Computed values

At the DFT-PBEsol level, Mn₂CoGe (space group P4/mmm) shows a density of states within about 0.2 eV of the Fermi energy of 0.835 states/eV per atom, a mean carrier speed at the Fermi energy of 2.227 10⁵ m/s, a spin polarization near the Fermi level of -23.91 %, a maximum local spin moment of 2.204 μ_B and a M_orb for the most magnetic atomic species of 0.020 μ_B.
At the vdW-DF2 level, Sc₂RuPt (space group Fm3̄m) shows a density of states within about 0.2 eV of the Fermi energy of 0.350 states/eV per atom and a mean carrier speed at the Fermi energy of 5.021 10⁵ m/s.
At the DFT-r2SCAN level, TaMoCo₄Al₂ (space group P4/mmm) shows a density of states within about 0.2 eV of the Fermi energy of 0.297 states/eV per atom, a spin polarization near the Fermi level of 93.57 % and a maximum local spin moment of 1.245 μ_B.
At the DFT-HSE06 level, LiLuNiPb (space group F4̄3m) (+1.5% (001) biaxial strain) shows a theoretical density of 10.50 g/cm³, an average distance from each atom to its closest neighbor of 2.844 Å, a smallest first-neighbour distance of lithium of 2.844 Å, a d_max from Li to its first coordination shell of 2.844 Å and an out-of-plane strain ε⊥ for the (001) orientation of -1.098 %.
According to DFT-PBEsol, CoNi₅Cu₄ (space group P4/mmm) (ε_[100] = -0.8%, uniaxial) has a maximum local spin moment of 1.648 μ_B, an E_strain of 0.520 meV/atom and a uniaxial tensile stress (negative in compression) of -1.909 GPa.
According to DFT-HSE06, MgZnC (space group P4₂22) has a formation energy from the elements of 0.42 eV per atom.
According to DFT-PBEsol, Sc₃Co₄Hg (space group R3̄m) has a formation energy from the elements of -0.22 eV per atom.
According to DFT-r2SCAN, CrPt₇ (space group I4/mmm) (+3% strain along [001], no Poisson relaxation) has a density of states within about 0.2 eV of the Fermi energy of 1.381 states/eV per atom, a spin polarization near the Fermi level of 34.46 %, a maximum local spin moment of 3.212 μ_B and a uniaxial tensile stress (negative in compression) of 9.044 GPa.
At the DFT-PBEsol level, MnCoGe (space group I4mm) shows a density of states within about 0.2 eV of the Fermi energy of 0.752 states/eV per atom, a mean carrier speed at the Fermi energy of 2.740 10⁵ m/s, a spin polarization near the Fermi level of -14.58 %, a Hill-averaged shear modulus GH of 58.23 GPa, a VRH-averaged elastic modulus E of 156.1 GPa and a C12 of 110.7 GPa.
At the DFT-PBEsol level, InGa5Al2As8 (space group C2) (at 3 GPa) shows a reciprocal of the direction-averaged inverse hole effective mass of 0.136 m₀.
According to SCAN, Cr6IrRh (space group Pm-3) (+2% biaxial strain in the (001) plane) has a density of states within about 0.2 eV of the Fermi energy of 1.433 states/eV per atom.
At the DFT-PBEsol level, caesium uranate (Cs₂UO₄) (space group Cmmm) (ε_[100] = +2%, uniaxial) shows a volume of 26.4 A^3/atom.
According to MACE-MPA-0 (machine-learned potential), B₁₃O₂ (space group R3̄m) (remark: doubtful: it relaxed to a cell whose proportions differ from the given one's by over 8%; without LO-TO splitting) has a highest Γ-point phonon frequency of 1333 1/cm.
At the MS-B86bl level, VNi (space group Pm3̄m) shows a net spin moment of 1.11 μ_B/atom.
At the DFT-PBEsol level, InAlS₃ (space group P6₃/mmc) shows a bulk modulus K of 85 GPa.
According to HSE12s, Be₅Fe (space group F4̄3m) (ε_[001] = +3%, uniaxial) has a density of states within about 0.2 eV of the Fermi energy of 0.160 states/eV per atom, a spin polarization near the Fermi level of -48.17 % and a maximum local spin moment of 2.750 μ_B.